Calculated properties

formula  symmetry  case  functional  surface energy [J m⁻²]
MgGe2O5  P-1  (100) surface, ending in O over Mg  DFT-r2SCAN  1.1
(100) SrCu2(SeO3)2Cl2 surface  P21  outermost layer O, subsurface SrSeCl  DFT-r2SCAN  0.5
(10-1) C16H20Cl2FeMnN6O2 surface  P-1  outermost layer 3 H, subsurface H  r²SCAN+rVV10  0.2
(100) NbNi4Rh surface  F-43m  outermost layer a half-occupied layer of Rh, subsurface 2 Ni  DFT-r2SCAN  2.7
Sc2SiS  Cmcm  (010) surface, ending in S over Sc  DFT-r2SCAN  0.6
(110) Ba3Ca2Si2N6 surface  C2/c  outermost layer N, subsurface Ba  DFT-r2SCAN  0.8
(10-1) C17H9Cl2NO3Pb surface  P-1  outermost layer HCl (out of C2OH2Cl), subsurface H (out of CH2), CH (out of CH2), C2OH (out of C2OH2Cl) and C  r²SCAN+rVV10  0.2
(010) Sc3Se2S surface  Immm  outermost layer Sc3Se2S, subsurface Sc3Se2S  DFT-r2SCAN  0.5
(001) RuPSe surface  P21/c  outermost layer P, subsurface Se  DFT-r2SCAN  0.9
(110) zircon-type ytterbium orthovanadate surface  -  outermost layer 2 O, subsurface YbV  DFT-r2SCAN  0.9
(100) perovskite gadolinium orthogallate surface  -  outermost layer 2 O, subsurface Gd  DFT-r2SCAN  1.4
ZrMnRh2  P4/mmm  (001) surface, ending in half a plane of Rh over ZrMn  DFT-r2SCAN  2.3
(001) γ-trititanium pentoxide surface  -  outermost layer a half-occupied layer of Ti, subsurface O, O, Ti and O  DFT-r2SCAN  1.3
(100) W2FeB2 surface  P4/mbm  outermost layer a half-occupied layer of Fe, subsurface B  DFT-r2SCAN  3.4
(101) NbSiSb surface  P4/nmm  outermost layer Sb, subsurface Si  DFT-r2SCAN  1.6
La2C2Cl  C2/c  (001) surface, ending in half a plane of Cl over La  DFT-r2SCAN  1.0
(110) antiperovskite Sc3AlC surface  Pm-3m  outermost layer a half-occupied layer of Sc, subsurface ScAlC  DFT-r2SCAN  1.9
(100) MgHfRhIr surface  F-43m  outermost layer a half-occupied layer of RhIr, subsurface MgHf  DFT-r2SCAN  2.5
GaO (gallium monoxide)  P41212  (110) face, outermost layer O, subsurface GaO  DFT-r2SCAN  1.0
(10-12) Y3As2P surface  P-3m1  outermost layer Y3As2P, subsurface Y3As2P  DFT-r2SCAN  0.8
CaCN2 (calcium cyanamide)  R-3m  (10-14) face, outermost layer N, subsurface CaC  DFT-r2SCAN  1.1
AgMoO2(PO4)  P21/c  (001) surface, ending in Ag (out of AgO2) over half a plane of O, O, 2 O (out of AgO2) and AgMo2OP  DFT-r2SCAN  0.4
MgCo2(PO4)2  P21/c  (010) surface, ending in CoO (out of CoO2) over PO, O (out of CoO2) and O  r²SCAN+U  1.2